Calculated properties

Q: What does PET-MAD (a learned potential) give for the Si(001)/SiO₂ interfacial Pb hop (path Si(0)-Ge-O, Si(3+) replaced by Ge, model A, entry #1, Si-Si 2.39 Å, Si-O-Si 118 deg, strain +5.0%)?
A: The formation energy E_f relative to the atom in bulk crystalline Si is 1.85 eV and the energy difference for the hop (final minus initial) is -0.414 eV.

Q: What does PET-MAD (a learned potential) give for lead hopping along O-Si⁴⁺-O at the -9.0%-strained Si(110)/SiO₂ interface (model A, around site 4, Si-O-Si bond angles of 128° and 177°)?
A: The formation energy E_f relative to the atom in bulk crystalline Si is 0.679 eV and the energy difference for the hop (final minus initial) is -1.50 eV.

Q: What does PET-MAD (a learned potential) give for the Al hop along Si²⁺-O-Si³⁺ at Si(001)/SiO₂ (interface model B, across site 19, ∠Si-O-Si = 148°, ε = -1.2%)?
A: The formation energy E_f relative to the atom in bulk crystalline Si is 2.29 eV and the energy difference for the hop (final minus initial) is 1.21 eV.

Q: What does PET-MAD (a learned potential) give for C migration along Si³⁺-O-Si⁴⁺ at the Si(110)/SiO₂ interface under -0.1% strain (model A, across site 13, Si-O-Si angle 142°)?
A: The formation energy E_f relative to the atom in bulk crystalline Si is 4.73 eV and the migration barrier is 0.247 eV.